Simulation summary

[r2SCAN with half a core hole] amorphous In-Zn-O with In:Zn = 1:2, O atom (of a hydroxyl; neighbours Zn at 1.99 Å (which has 4 O), Zn at 2.13 Å (4 O), In at 2.29 Å (6 O); H at 0.989 Å; 0.99 Å from the defect) at interstitial H (charge +1; as a hydroxyl; nearest metals Zn at 2.5 Å, Zn at 2.5 Å, In at 2.7 Å, In at 2.9 Å and Zn at 3.1 Å) (remark: such values missed their lab check; a learned potential made the glass; includes a lasting rearrangement of the glass): shift in the O K-edge absorption threshold with respect to the same atom without the defect = 1.94 eV, O K-edge NEXAFS centroid shift referenced to the same atom without the defect = 1.67 eV
[LAK with a full core hole on r2SCAN geometries] amorphous Ga-Zn-O with Ga:Zn = 1:1, O atom (of a hydroxyl; neighbours Zn at 1.92 Å (which has 4 O), Zn at 2.11 Å (4 O), Zn at 2.21 Å (4 O); H at 0.976 Å; 0.98 Å from the defect) at interstitial H (charge +1; as a hydroxyl; nearest metals Zn at 2.4 Å, Zn at 2.4 Å, Zn at 2.4 Å, Zn at 2.7 Å and Ga at 2.7 Å) (remark: such values missed their lab check; a learned potential made the glass): shift in the O K-edge absorption threshold with respect to the same atom without the defect = 2.09 eV, O K-edge NEXAFS centroid shift referenced to the same atom without the defect = 0.98 eV
[LAK with a full core hole on r2SCAN geometries] In-Ga-Zn oxide (amorphous, 2:1:1 metal atomic ratio), O atom (neighbours Ga at 1.86 Å (which has 4 O), In at 2.25 Å (4 O), Zn at 2.25 Å (4 O), In at 2.29 Å (6 O); 2.45 Å from the defect) at an O vacancy (charge 0; the missing O was bonded to 1 In, 1 Ga and 1 Zn; nearest metals Ga at 1.5 Å, In at 1.7 Å, Zn at 2.0 Å, Ga at 3.1 Å and Zn at 3.5 Å) (remark: such values missed their lab check; a learned potential made the glass): shift in the O K-edge absorption threshold with respect to the same atom without the defect = -0.05 eV, O K-edge NEXAFS centroid shift referenced to the same atom without the defect = -0.04 eV
[LAK with a full core hole on r2SCAN geometries] amorphous In-Zn-O with In:Zn = 5:1, O atom (neighbours In at 2.10 Å (which has 5 O), In at 2.14 Å (5 O), In at 2.19 Å (5 O); 3.18 Å from the defect) at an O vacancy (charge +2; the missing O was bonded to 3 In; nearest metals In at 2.3 Å, In at 2.5 Å, In at 3.2 Å, In at 3.6 Å and In at 3.7 Å) (remark: such values missed their lab check; a learned potential made the glass; includes a lasting rearrangement of the glass): shift in the O K-edge absorption threshold with respect to the same atom without the defect = -0.78 eV, O K-edge NEXAFS centroid shift referenced to the same atom without the defect = 0.33 eV
[LAK with a full core hole on r2SCAN geometries] In-Ga-Zn oxide (amorphous, 3:2:1 metal atomic ratio), O atom (neighbours Ga at 1.83 Å (which has 4 O), Zn at 1.86 Å (4 O), In at 2.17 Å (6 O); 2.95 Å from the defect) at an O vacancy (charge 0; the missing O was bonded to 2 In and 1 Zn; nearest metals In at 1.6 Å, In at 2.3 Å, Ga at 2.8 Å, Zn at 2.9 Å and Ga at 3.4 Å) (remark: such values missed their lab check; a learned potential made the glass): shift in the O K-edge absorption threshold with respect to the same atom without the defect = 0.06 eV, O K-edge NEXAFS centroid shift referenced to the same atom without the defect = 0.18 eV
[r2SCAN with a full core hole] amorphous Ga-Zn oxide (Ga:Zn = 5:1), O atom (neighbours Ga at 1.85 Å (which has 4 O), Ga at 1.90 Å (4 O), Ga at 1.94 Å (3 O); 2.88 Å from the defect) at an O vacancy (charge 0; the missing O was bonded to 2 Ga and 1 Zn; nearest metals Ga at 1.6 Å, Ga at 1.7 Å, Zn at 2.6 Å, Ga at 3.0 Å and Ga at 3.3 Å) (remark: such values missed their lab check; a learned potential made the glass): shift in the O K-edge absorption threshold with respect to the same atom without the defect = -0.33 eV, O K-edge NEXAFS centroid shift referenced to the same atom without the defect = 0.05 eV
[r2SCAN with a full core hole] amorphous In-Ga-Zn oxide (In:Ga:Zn = 10:1:1), O atom (neighbours Zn at 1.86 Å (which has 4 O), In at 2.08 Å (6 O), In at 2.14 Å (4 O); 2.7 Å from the defect) at an O vacancy (charge 0; the missing O was bonded to 2 In, 1 Ga and 1 Zn; nearest metals In at 1.4 Å, Ga at 1.7 Å, In at 2.5 Å, Zn at 2.6 Å and In at 3.5 Å) (remark: such values missed their lab check; a learned potential made the glass): shift in the O K-edge absorption threshold with respect to the same atom without the defect = -0.30 eV, O K-edge NEXAFS centroid shift referenced to the same atom without the defect = 0.35 eV
[r2SCAN with half a core hole] amorphous In-Ga-O with In:Ga = 1:1, O atom (of those within 4 Å) whose 1s level changes most at an O vacancy (charge +2) (remark: such values missed their lab check; a learned potential made the glass; some sites aren't minima in HSE06; some sites include a lasting rearrangement of the glass): site-averaged O K-edge onset shift ΔE_onset for O bonded to 2 In and 1 Ga (10 sites, relative to the same atom in the defect-free cell) = -0.14 eV, site-averaged O K-edge onset shift ΔE_onset for O bonded to 2 In and 2 Ga (3 sites, relative to the same atom in the defect-free cell) = 0.18 eV, average defect-induced shift in the absorption onset of the O K edge, same atom with and without the defect, for the 3 absorbing sites bonded to 3 In = -0.43 eV, site-averaged O K-edge onset shift ΔE_onset for O bonded to 3 In and 1 Ga (9 sites, relative to the same atom in the defect-free cell) = 0.08 eV, average defect-induced shift in the absorption onset of the O K edge, same atom with and without the defect, for the 3 absorbing sites bonded to 4 In = 0.11 eV, site-averaged O K-edge onset shift ΔE_onset for O bonded to 1 In and 2 Ga (9 sites, relative to the same atom in the defect-free cell) = -0.15 eV
[r2SCAN with half a core hole] amorphous In-Ga-Zn oxide (In:Ga:Zn = 4:1:1), O atom (neighbours In at 2.02 Å (which has 5 O), In at 2.03 Å (6 O), Zn at 2.09 Å (5 O); 3.99 Å from the defect) at an O vacancy (charge +2; the missing O was bonded to 4 In; nearest metals In at 2.0 Å, In at 2.6 Å, In at 2.6 Å, In at 2.7 Å and In at 3.6 Å) (remark: such values missed their lab check; a learned potential made the glass; includes a lasting rearrangement of the glass): shift in the O K-edge absorption threshold with respect to the same atom without the defect = -0.29 eV, O K-edge NEXAFS centroid shift referenced to the same atom without the defect = -0.13 eV
[r2SCAN with half a core hole] amorphous In-Ga-O with In:Ga = 1:5, O atom (neighbours Ga at 1.84 Å (which has 4 O), Ga at 1.89 Å (4 O), In at 2.20 Å (5 O); 2.44 Å from the defect) at an O vacancy (charge +2; the missing O was bonded to 3 Ga; nearest metals Ga at 2.1 Å, Ga at 2.6 Å, Ga at 2.7 Å, Ga at 3.1 Å and Ga at 3.4 Å) (remark: such values missed their lab check; a learned potential made the glass; includes a lasting rearrangement of the glass): shift in the O K-edge absorption threshold with respect to the same atom without the defect = 0.48 eV, O K-edge NEXAFS centroid shift referenced to the same atom without the defect = -0.37 eV
[r2SCAN with a full core hole] amorphous In-Ga-Zn oxide (In:Ga:Zn = 2:3:1), O atom (of a hydroxyl; neighbours Ga at 1.88 Å (which has 4 O), In at 2.15 Å (6 O); H at 0.988 Å; 0.99 Å from the defect) at interstitial H (charge +1; as a hydroxyl; nearest metals Ga at 2.4 Å, In at 2.5 Å, Ga at 2.5 Å, Ga at 2.8 Å and Ga at 3.0 Å) (remark: such values missed their lab check; a learned potential made the glass; includes a lasting rearrangement of the glass): shift in the O K-edge absorption threshold with respect to the same atom without the defect = 1.83 eV, O K-edge NEXAFS centroid shift referenced to the same atom without the defect = 0.82 eV
[r2SCAN with half a core hole] In-Ga-Zn oxide (amorphous, 2:1:2 metal atomic ratio), O atom (neighbours Ga at 1.86 Å (which has 5 O), Zn at 1.89 Å (5 O), Zn at 1.90 Å (4 O); 3.94 Å from the defect) at an O vacancy (charge +2; the missing O was bonded to 3 In and 1 Zn; nearest metals Zn at 2.0 Å, In at 2.2 Å, In at 2.6 Å, Zn at 2.8 Å and In at 3.2 Å) (remark: such values missed their lab check; a learned potential made the glass): shift in the O K-edge absorption threshold with respect to the same atom without the defect = 0.81 eV, O K-edge NEXAFS centroid shift referenced to the same atom without the defect = 0.56 eV
[r2SCAN with a full core hole] amorphous In-Ga-Zn oxide (In:Ga:Zn = 1:1:2), O atom (neighbours Zn at 1.96 Å (which has 3 O), Ga at 2.03 Å (3 O), In at 2.13 Å (5 O), Zn at 2.19 Å (4 O); 2.96 Å from the defect) at an O vacancy (charge 0; the missing O was bonded to 2 In, 1 Ga and 1 Zn; nearest metals Ga at 1.6 Å, In at 1.9 Å, Zn at 2.3 Å, In at 2.7 Å and Ga at 3.0 Å) (remark: such values missed their lab check; a learned potential made the glass; includes a lasting rearrangement of the glass): shift in the O K-edge absorption threshold with respect to the same atom without the defect = -0.40 eV, O K-edge NEXAFS centroid shift referenced to the same atom without the defect = -0.27 eV
[r2SCAN with a full core hole] amorphous In-Zn-O with In:Zn = 1:5, O atom (neighbours Zn at 1.91 Å (which has 4 O), Zn at 1.96 Å (3 O), Zn at 2.03 Å (4 O), In at 2.16 Å (5 O); 2.51 Å from the defect) at an O vacancy (charge 0; the missing O was bonded to 1 In and 3 Zn; nearest metals Zn at 1.7 Å, Zn at 1.7 Å, Zn at 1.7 Å, In at 2.5 Å and In at 3.4 Å) (remark: such values missed their lab check; a learned potential made the glass): shift in the O K-edge absorption threshold with respect to the same atom without the defect = -0.41 eV, O K-edge NEXAFS centroid shift referenced to the same atom without the defect = -0.16 eV
[r2SCAN with half a core hole] amorphous Ga-Zn oxide (Ga:Zn = 1:5), O atom (neighbours Zn at 1.90 Å (which has 4 O), Zn at 1.94 Å (3 O), Zn at 2.01 Å (4 O), Zn at 2.06 Å (3 O); 2.82 Å from the defect) at an O vacancy (charge 0; the missing O was bonded to 4 Zn; nearest metals Zn at 1.5 Å, Zn at 1.7 Å, Zn at 2.0 Å, Zn at 2.1 Å and Zn at 2.8 Å) (remark: such values missed their lab check; a learned potential made the glass): shift in the O K-edge absorption threshold with respect to the same atom without the defect = -0.38 eV, O K-edge NEXAFS centroid shift referenced to the same atom without the defect = -0.12 eV
[r2SCAN with a full core hole] amorphous In-Ga-Zn oxide (In:Ga:Zn = 3:1:1), O atom (neighbours Zn at 1.91 Å (which has 4 O), Zn at 1.97 Å (3 O), In at 2.04 Å (4 O); 2.39 Å from the defect) at an O vacancy (charge 0; the missing O was bonded to 2 In and 2 Zn; nearest metals Zn at 1.6 Å, Zn at 1.8 Å, In at 1.8 Å, In at 2.5 Å and Zn at 3.7 Å) (remark: such values missed their lab check; a learned potential made the glass): shift in the O K-edge absorption threshold with respect to the same atom without the defect = -0.31 eV, O K-edge NEXAFS centroid shift referenced to the same atom without the defect = 0.09 eV
[r2SCAN with a full core hole] amorphous In-Zn-O with In:Zn = 2:1, O atom (neighbours In at 2.14 Å (which has 5 O), In at 2.17 Å (6 O), In at 2.19 Å (5 O), In at 2.25 Å (5 O); 2.91 Å from the defect) at an O vacancy (charge +2; the missing O was bonded to 2 In and 2 Zn; nearest metals Zn at 2.0 Å, In at 2.2 Å, Zn at 2.3 Å, In at 2.4 Å and In at 3.6 Å) (remark: such values missed their lab check; a learned potential made the glass; includes a lasting rearrangement of the glass): shift in the O K-edge absorption threshold with respect to the same atom without the defect = 0.05 eV, O K-edge NEXAFS centroid shift referenced to the same atom without the defect = -0.11 eV
[r2SCAN with half a core hole] amorphous Ga-Zn oxide (Ga:Zn = 2:1), O atom (neighbours Ga at 1.89 Å (which has 4 O), Ga at 1.91 Å (5 O), Ga at 1.98 Å (5 O), Zn at 2.12 Å (4 O); 3.74 Å from the defect) at an O vacancy (charge +2; the missing O was bonded to 2 Ga and 1 Zn; nearest metals Zn at 2.2 Å, Ga at 2.9 Å, Ga at 3.4 Å, Ga at 3.4 Å and Zn at 3.4 Å) (remark: such values missed their lab check; a learned potential made the glass; includes a lasting rearrangement of the glass): shift in the O K-edge absorption threshold with respect to the same atom without the defect = -0.45 eV, O K-edge NEXAFS centroid shift referenced to the same atom without the defect = 0.53 eV
[r2SCAN with half a core hole] a-InGaZnO₄ model prepared by cooling at 3 K/ps, O atom (of a hydroxyl; neighbours Zn at 2.01 Å (which has 4 O), Zn at 2.03 Å (4 O), In at 2.19 Å (6 O); H at 1.004 Å; 1.0 Å from the defect) at interstitial H (charge +1; as a hydroxyl; nearest metals Zn at 2.4 Å, Zn at 2.4 Å, In at 2.6 Å, Zn at 2.7 Å and In at 2.9 Å) (remark: such values missed their lab check; a learned potential made the glass): shift in the O K-edge absorption threshold with respect to the same atom without the defect = 1.57 eV, O K-edge NEXAFS centroid shift referenced to the same atom without the defect = 1.25 eV
[r2SCAN with a full core hole] In-Ga-Zn oxide (amorphous, 1:3:2 metal atomic ratio), O atom (neighbours Ga at 1.93 Å (which has 4 O), Zn at 2.02 Å (4 O), Zn at 2.02 Å (4 O), In at 2.11 Å (4 O); 3.98 Å from the defect) at an O vacancy (charge 0; the missing O was bonded to 1 In, 2 Ga and 1 Zn; nearest metals In at 1.6 Å, Ga at 2.0 Å, Zn at 2.1 Å, Ga at 2.2 Å and Zn at 3.6 Å) (remark: such values missed their lab check; a learned potential made the glass): shift in the O K-edge absorption threshold with respect to the same atom without the defect = 0.30 eV, O K-edge NEXAFS centroid shift referenced to the same atom without the defect = -0.11 eV
[r2SCAN with half a core hole] In-Ga-Zn oxide (amorphous, 3:1:2 metal atomic ratio), O atom (neighbours Ga at 1.88 Å (which has 4 O), In at 2.08 Å (5 O), Zn at 2.16 Å (4 O), In at 2.28 Å (6 O); 2.06 Å from the defect) at an O vacancy (charge +2; the missing O was bonded to 1 In, 1 Ga and 1 Zn; nearest metals Zn at 1.8 Å, Ga at 2.0 Å, In at 2.6 Å, In at 3.3 Å and In at 3.4 Å) (remark: such values missed their lab check; a learned potential made the glass; the structure isn't a minimum in HSE06): shift in the O K-edge absorption threshold with respect to the same atom without the defect = -0.15 eV, O K-edge NEXAFS centroid shift referenced to the same atom without the defect = -0.43 eV
[r2SCAN with half a core hole] amorphous In-Ga-Zn oxide (In:Ga:Zn = 1:3:6), O atom (of a hydroxyl; neighbours Ga at 1.87 Å (which has 5 O), Zn at 2.05 Å (4 O); H at 1.022 Å; 1.02 Å from the defect) at interstitial H (charge +1; as a hydroxyl; nearest metals Ga at 2.4 Å, Ga at 2.5 Å, Zn at 2.6 Å, Zn at 2.7 Å and Ga at 2.9 Å) (remark: such values missed their lab check; a learned potential made the glass): shift in the O K-edge absorption threshold with respect to the same atom without the defect = 1.33 eV, O K-edge NEXAFS centroid shift referenced to the same atom without the defect = 1.12 eV